Computed values

When a substrate-free Hf₀.₅Zr₀.₅O₂ film 7 cation layers thick, cut parallel to the (101) plane of the monoclinic P21/c crystal (alternating Hf and Zr planes, bare surfaces) is calculated with r2SCAN on r2SCAN+rVV10 geometries (remark: not checked against measurements), the surface energy σ (mean of both faces) is 1.78 J m⁻², the relative energy with the bulk monoclinic (P21/c) phase set to zero is 652.2 meV per cation and the unsigned vacuum potential jump ΔV_vac between opposite faces is 0.02 eV.
When a free-standing (101) film of 6 cation layers cut from polar orthorhombic (Pca21) HfO2 (polar axis c, 1×2 cell, with 1 × (O²⁻ added on the positive face and O²⁻ taken off on the negative face) per 73 Å² cell) is calculated with r2SCAN+rVV10 (remark: not checked against measurements), the surface energy σ (mean of both faces) is 2.14 J m⁻², the relative energy with the bulk monoclinic (P21/c) phase set to zero is 854.5 meV per cation, the energy of the parent bulk crystal relative to the bulk monoclinic (P21/c) phase is 44.8 meV per cation, the reaction energy per pair of charges placed on the surfaces, relative to the clean slab (negative if favourable) is -1.864 eV, the vacuum-level shift on going from the negatively to the positively polarised face is 0.27 eV and the ionisation energy minus that of the adsorbate-free film (taken from the bulk valence band edge, mean of both sides) is 0.15 eV.
When a β-Ga₂O₃(2̄01) slab in vacuum (6 cation layers, bulk space group C2/m) (indexed on a 12.2 × 3.0 × 5.8 Å cell, 2×1 cell, with 2 × (O replaced by 2 F) on each face per 45 Å² cell) is calculated with r2SCAN+rVV10 (remark: not checked against measurements), the surface energy σ (mean of both faces, relative to the crystal and free HF and H2O at 0 K) is -0.10 J m⁻², the energy relative to the bulk β (C2/m) phase and free HF and H2O at 0 K is -22.4 meV per cation, the reaction energy relative to the bare film per O replaced by 2 F, consuming HF and releasing H₂O (negative if favorable) is -1.941 eV, the unsigned vacuum potential jump ΔV_vac between opposite faces is 0.00 eV and the ionisation energy minus that of the adsorbate-free film (taken from the bulk valence band edge, mean of both sides) is 0.20 eV.
When a free-standing (-101) film of 8 cation layers cut from monoclinic (P21/c) ZrO2 (at -1.5% biaxial strain, bare) is calculated with HSE06 on r2SCAN+rVV10 geometries (remark: not checked against measurements), the surface energy σ (mean of both faces, relative to the equally strained crystal) is 1.34 J m⁻², the excess energy over the strain-free bulk monoclinic polymorph (P21/c) is 366.5 meV per cation, the E_rel of the parent bulk at equal strain (ref. unstrained bulk m-phase, P21/c) is 7.7 meV per cation and the unsigned vacuum potential jump ΔV_vac between opposite faces is 0.00 eV.
We ran rev-vdW-DF2 on the tetragonal Al2 Cu1(301) surface (space group I4/mcm) (outer planes as cut: Cu/Al/Al/Cu at depths of 0.0/0.4/0.5/0.9 Å, axes: 6.0 × 6.0 × 4.9 Å) (remark: not checked against measurements) and found that its surface energy σ (at mid-range chemical potentials) is 1.51 J m⁻², its surface energy σ (Al-poor limit) is 1.50 J m⁻² and its surface energy σ (Al-rich limit) is 1.52 J m⁻².
We ran r2SCAN+rVV10 on rescaled PBEsol geometries on the (3 2 1̄)-oriented surface of cubic Al1 Ru1 (space group Pm3̄m) (non-reconstructed, misoriented from the (110) plane) (remark: not checked against measurements; run without spin, though a magnetic state lies lower) and found that its surface energy σ is 2.97 J m⁻².
When a freestanding SnO₂ thin film with (100) surfaces and 6 cation layers derived from the orthorhombic α-PbO₂-type structure (Pbcn) (orientation given in the axes of a 4.7 × 5.7 × 5.2 Å cell, both faces clean) is calculated with r2SCAN+rVV10 (remark: not checked against measurements), the surface energy σ (mean of both faces) is 2.15 J m⁻², the excess energy over the rutile-type (P42/mnm) bulk crystal is 710.8 meV per cation, the energy of the parent bulk crystal relative to bulk rutile (P42/mnm) is 41.3 meV per cation and the unsigned vacuum potential jump ΔV_vac between opposite faces is 0.00 eV.
We ran PBEsol on r2SCAN+rVV10 geometries on the 8-cation-layer α-Al₂O₃(0001) slab (corundum, R3̄c) in vacuum (hkl in the 4.8 × 4.8 × 13.0 Å cell setting, 3 H₂O/20 Å² adsorbed on each face) (remark: the same calculation in r2SCAN+rVV10 missed its lab check) and found that its surface energy σ (mean of both faces, relative to the crystal and free H2O at 0 K) is -0.73 J m⁻² and its adsorption energy per H₂O relative to the bare film (negative if favorable) is -1.048 eV.
When a free-standing (101)-oriented anatase TiO₂ film (I41/amd, 4 cation layers thick) (bare slab subjected to a biaxial strain of +2%) is calculated with r2SCAN on r2SCAN+rVV10 geometries (remark: not checked against measurements), the surface energy σ (mean of both faces, relative to the equally strained crystal) is 0.71 J m⁻² and the unsigned vacuum potential jump ΔV_vac between opposite faces is 0.00 eV.
We ran r2SCAN+rVV10//rev-vdW-DF2 on the orthorhombic Si2 Ti1(100) surface (space group Fddd) (axes: 4.8 × 8.3 × 8.5 Å) (remark: not checked against measurements) and found that its surface energy σ is 2.38 J m⁻².